DFT results

- monoclinic (P21/c) Hf0.5Zr0.5O2 with Ba on 3.12% of the cation sites and W on 3.12% of the cation sites, stress-free, one quasi-random Hf15Zr15BaWO64 cell: HSE06 (remark: not checked against measurements) computed E$_{gap}$ (counting any defect levels) 3.6 eV
- polar Pca2₁ ZrO$_{2}$ containing Ga on 12.5% of cation sites together with compensating O-site vacancies on 3.12% of O sites, lattice-matched to the polar phase's (111) plane under 0% biaxial strain, own minimum-energy orientation, cation disorder from a single Zr$_{28}$Ga$_{4}$O$_{62}$ SQS: r2SCAN (remark: not checked against measurements; the best-oriented polar phase is strongly distorted) computed E$_{gap}$ (counting any defect levels) 4.3 eV
- a bilayer of BiTeI (I-Bi-Te from the bottom) on BiTeI (Te-Bi-I from the bottom) in AbC AbC stacking, sites lettered from the bottom, anions in capitals: rev-vdW-DF2 (remark: not checked against measurements) computed E$_{gap}$ 1.4 eV
- polar orthorhombic HfO$_{2}$ (space group Pca2_1) with 3.12% of the cations replaced by Si and 3.12% by Ti, stress-free, single Hf$_{30}$SiTiO$_{64}$ special quasirandom structure, collective polarization reversal through the Pbcm intermediate with oxygen crossing the cation planes: HSE06 on r2SCAN+rVV10 geometries computed E$_{gap}$ (at the transition state) 4.6 eV
- AlN in the flat-layer P6_3/mmc-type hexagonal structure (planarity imposed), with Zn on 16.7% and Hf on 16.7% of cation sites, in-plane cell vectors of the wurtzite phase's (0001) plane scaled by 0% biaxial strain, one special quasi-random Al$_{32}$Zn$_{8}$Hf$_{8}$N$_{48}$ cell: HSE06 on r2SCAN+rVV10 geometries (remark: this method missed its lab check) computed E$_{gap}$ (counting any defect levels) 2.2 eV
- polar orthorhombic HfO$_{2}$ (space group Pca2_1) with 6.25% of the cations replaced by Sc and 6.25% by P, stress-free, single Hf$_{28}$Sc$_{2}$P$_{2}$O$_{64}$ special quasirandom structure, collective polarization reversal through the Pbcm intermediate with oxygen crossing the cation planes: HSE06 on r2SCAN+rVV10 geometries computed E$_{gap}$ (at the transition state) 5.3 eV
- zinc blende GaN with Ca on 12.5% of the cation sites and Sn on 12.5% of the cation sites, stress-free, one quasi-random Ga36Ca6Sn6N48 cell: r2SCAN+rVV10 (remark: the same calculation in HSE06 missed its lab check) computed E$_{gap}$ (counting any defect levels) 1.1 eV
- P21/c Hf$_{0.5}$Zr$_{0.5}$O$_{2}$ co-doped with 6.25% La and 6.25% Gd on the cation sublattice, charge-compensated by vacancies on 3.12% of O sites, 0 GPa, Hf$_{14}$Zr$_{14}$La$_{2}$Gd$_{2}$O$_{62}$ quasirandom supercell, single configuration: HSE06 (remark: not checked against measurements; 4f levels left out) computed E$_{gap}$ (counting any defect levels) 5.1 eV
- an antiparallel bilayer of CdCl2 on SnSe2 in AbC BaC stacking, sites lettered from the bottom, anions in capitals, strained to a common lattice: rev-vdW-DF2 with spin-orbit coupling (remark: not checked against measurements) computed E$_{gap}$ 0.6 eV
- 8-formula-unit perovskite SrTiO$_{3}$ cell containing 2 Na in place of Sr and 1 vacant O site, lowest-energy configuration found, zero stress, space group P1: DD-PBE0 on r2SCAN+rVV10 geometries (remark: not checked against measurements; its symmetry isn't settled) computed E$_{gap}$ 3.5 eV
- lanthanum-doped zinc blende Zn$_{0.67}$Mg$_{0.33}$O, 4.17% of cation sites, with vacancy compensation on 2.08% of cation sites, 0 GPa, Zn$_{29}$Mg$_{16}$La$_{2}$O$_{48}$ quasirandom supercell, single configuration: PBEsol (remark: the same calculation in HSE06 missed its lab check) computed E$_{gap}$ (counting any defect levels) 1.5 eV
- zinc blende Zn0.67Mg0.33O with Ce on 4.17% of the cation sites and compensating vacancies on 4.17% of the cation sites, stress-free, one quasi-random Zn28Mg16Ce2O48 cell: HSE06 on r2SCAN+rVV10 geometries (remark: this method missed its lab check) computed E$_{gap}$ (counting any defect levels) 2.5 eV